Simulation summary

Q: What does r2SCAN meta-GGA give for Ga3Al2P3Sb2 (Imm2, orthorhombic)?
A: The harmonic mean of the directional hole effective masses is 0.263 mₑ.

Q: What does r2SCAN+D3(BJ) give for Y2CI2 (R-3m, rhombohedral)?
A: The harmonic mean of the directional hole effective masses is 0.479 mₑ.

Task: estimate the r2SCAN meta-GGA result for YScTa2Ir4Sb4 (Pm).
Answer: harmonic mean of the directional hole effective masses 0.680 mₑ

Task: estimate the r2SCAN meta-GGA result for KLi2Sb (Pmmn, orthorhombic).
Answer: harmonic mean of the directional hole effective masses 0.391 mₑ

Q: What does r2SCAN meta-GGA give for PbCl2F (I4/mmm, tetragonal)?
A: The harmonic mean of the directional hole effective masses is 0.550 mₑ.

Q: What does r2SCAN meta-GGA give for NaLi2Ca6N3Te3 (C2/m, monoclinic)?
A: The harmonic mean of the directional hole effective masses is 0.429 mₑ and the LiCa2NTe–NaCa2NTe mixing energy (P4/mmm endmembers as reference) is -0.631 meV atom⁻¹.

Q: What does r2SCAN meta-GGA give for SrYAgSSe2 (Cmcm, orthorhombic)?
A: The harmonic mean of the directional hole effective masses is 0.526 mₑ.

Q: What does r2SCAN meta-GGA give for ZnAlAsS (R3m, rhombohedral)?
A: The harmonic mean of the directional hole effective masses is 0.305 mₑ.

Q: What does GLLB-SC give for B8P6SbAs (Amm2, orthorhombic)?
A: The harmonic mean of the directional hole effective masses is 0.282 mₑ.

Task: estimate the r2SCAN meta-GGA result for RbAgZnS2 (Cmme).
Answer: harmonic mean of the directional hole effective masses 0.666 mₑ

Task: estimate the LAK result for LuScV2O8 (I-4) (remark: doubtful).
Answer: harmonic mean of the directional hole effective masses 2.029 mₑ

Task: estimate the PBEsol+D3(BJ) result for Ca2AgAu3Ge2S4Se4 (P2, monoclinic).
Answer: harmonic mean of the directional hole effective masses 0.649 mₑ

Task: estimate the rev-vdW-DF2 result for In5Ga3Te2Se4S2 (Pm).
Answer: harmonic mean of the directional hole effective masses 0.128 mₑ and Ga4TeSe2S–In4TeSe2S mixing energy (P2/m endmembers as reference) 10.93 meV atom⁻¹

Q: What does r2SCAN meta-GGA give for Ba2YO3F (P4/nmm, tetragonal)?
A: The harmonic mean of the directional hole effective masses is 1.206 mₑ.

Q: What does TASK give for AuAlSe2 (I-42d)?
A: The harmonic mean of the directional hole effective masses is 0.492 mₑ.

Task: estimate the r2SCAN meta-GGA result for SrCaGe4O10 (P1, triclinic) (remark: doubtful).
Answer: harmonic mean of the directional hole effective masses 2.785 mₑ, median ħω of optical transitions 10.68 eV and CaGe2O5–SrGe2O5 mixing energy (P-1 endmembers as reference) 1.344 meV atom⁻¹